{"compound": "cadmium mercury zinc sulfide Cd3HgZnS5", "space_group": "R3m, #160", "method": "Stillinger-Weber (force field)", "softest optical mode frequency at q = 0 (negative if unstable) [1/cm]": 46.42}
{"compound": "Ni2Cu13", "space_group": "P-1", "system": "(001) surface, 13.9 Å film", "method": "HSE06", "electronic DOS in a window of about ±0.2 eV centered on the Fermi energy [states/eV per atom]": 0.274}
{"compound": "K4PdAs2", "space_group": "R-3m", "method": "HSE06", "remark": "doubtful: it includes the strain energy of another functional's geometry", "E_f [eV per atom]": -0.37}
{"compound": "intermetallic CaGa2Al2(100)", "space_group": "P4/nmm, #129", "system": "film 4.3 angstroms in thickness", "method": "HSE06", "calculated E_gap [eV]": 0.00}
{"compound": "La4P3F", "space_group": "Cmmm, #65", "method": "optPBE-vdW", "electronic DOS in a window of about ±0.4 eV centered on the Fermi energy [states/eV per atom]": 0.448}
{"compound": "niobium molybdenum selenide NbMo2Se6", "space_group": "Cm, #8", "method": "GFN1-xTB (tight binding)", "electronic DOS in a window of about ±0.4 eV centered on the Fermi energy [states/eV per atom]": 0.601}
{"compound": "Rb2PdI6", "space_group": "Fm-3m", "system": "(111) surface, 6.4 Å film", "method": "rev-vdW-DF2", "electron affinity (EA) [eV]": 5.12}
{"compound": "GeBi2S2Te2", "space_group": "R3m, #160", "method": "HSE12s", "calculated E_gap [eV]": 1.20}